First-principles data

According to DFT (PBEsol), Zn2HfSnO6 in R3 has a lattice parameter along the a axis of 5.273 Å, a cell parameter along the c axis of 14.18 Å, a volumetric mass density of 7.646 g/cc, a mean nearest-neighbour distance of 2.000 Å, a minimum first-shell coordination distance d_min of Zn of 1.981 Å and a distance from Zn to its farthest first-shell neighbor of 1.997 Å.

Experimentally, Ti2Ga (P63/mmc) has a = 4.514 Å (B8_2 (Ni2In type)). According to DFT (PBE), Ti2Ga in P6_3/mmc, No. 194 has a lattice parameter along the a axis of 4.528 Å, a cell parameter along the c axis of 5.467 Å, a volumetric mass density of 5.661 g/cc and a mean nearest-neighbour distance of 2.654 Å.

At the DFT (PBE) level, K4ZnCSe in R3m (-3% biaxial strain in the (0001) plane) shows a lattice parameter along the a axis of 5.369 Å, a cell parameter along the c axis of 25.70 Å, a volumetric mass density of 2.428 g/cc, a mean nearest-neighbour distance of 2.670 Å, a minimum first-shell coordination distance d_min of K of 2.864 Å and a distance from K to its farthest first-shell neighbor of 4.046 Å.

Experiment gives Cu (Fm-3m) a = 3.61 Å (fcc, 298 K) and a density of 8.9 g/cm³ (fcc, 298 K). At the DFT (PBE) level, Cu in Fm-3m, No. 225 shows a lattice parameter along the a axis of 3.637 Å, a volumetric mass density of 8.773 g/cc and a mean nearest-neighbour distance of 2.572 Å.

At the DFT (PBEsol) level, Zn3SSe2 in P3m1, No. 156 shows a lattice parameter along the a axis of 3.921 Å, a cell parameter along the c axis of 9.610 Å, a volumetric mass density of 5.011 g/cc, a mean nearest-neighbour distance of 2.378 Å, a minimum first-shell coordination distance d_min of Zn of 2.320 Å and a distance from Zn to its farthest first-shell neighbor of 2.444 Å.

According to PBE+D3(BJ), Si5C3 in R3m, No. 160 has a lattice parameter along the a axis of 2.718 Å, a cell parameter along the c axis of 42.38 Å, a volumetric mass density of 3.243 g/cc, a mean nearest-neighbour distance of 1.880 Å, a minimum first-shell coordination distance d_min of Si of 1.763 Å and a distance from Si to its farthest first-shell neighbor of 2.794 Å.

According to DFT (PBE), LuYAl2O6 in P4/mmm has a lattice parameter along the a axis of 3.703 Å, a cell parameter along the c axis of 7.405 Å, a volumetric mass density of 6.769 g/cc and a mean nearest-neighbour distance of 2.002 Å.

According to DFT (PBE), DyCoSi3 in Pm-3m, No. 221 has a lattice parameter along the a axis of 6.134 Å.

At the DFT (PBEsol) level, B2NP in P3m1, No. 156 shows a lattice parameter along the a axis of 2.876 Å, a cell parameter along the c axis of 4.853 Å, a volumetric mass density of 3.181 g/cc, a mean nearest-neighbour distance of 1.689 Å, a minimum first-shell coordination distance d_min of P of 1.844 Å and a distance from P to its farthest first-shell neighbor of 1.974 Å.

At the DFT (PBE) level, HfSi2N4 in Cc, No. 9 shows a lattice parameter along the a axis of 6.270 Å, a lattice constant b of 9.691 Å, a cell parameter along the c axis of 5.725 Å, a volumetric mass density of 6.321 g/cc, a mean nearest-neighbour distance of 1.769 Å and a cell angle beta (conventional cell) of 118.6 deg.

According to DFT (PBEsol), a nanosheet of Bi5SbSeTe8 (uniaxial ε = +0.75% along the shortest lattice translation) has a lattice parameter along the a axis of 4.330 Å, a lattice constant b of 22.34 Å, a mean nearest-neighbour distance of 3.040 Å, a thickness between the outermost atoms of 7.456 Å, a minimum first-shell coordination distance d_min of Sb of 2.949 Å and a distance from Sb to its farthest first-shell neighbor of 3.152 Å.

At the DFT (PBEsol) level, a nanosheet of MnI2 (uniaxial ε = -1% along the shortest lattice translation) shows a lattice parameter along the a axis of 4.003 Å, a lattice constant b of 7.061 Å, a mean nearest-neighbour distance of 2.838 Å, a thickness between the outermost atoms of 3.271 Å, a minimum first-shell coordination distance d_min of I of 2.838 Å and a distance from I to its farthest first-shell neighbor of 2.871 Å.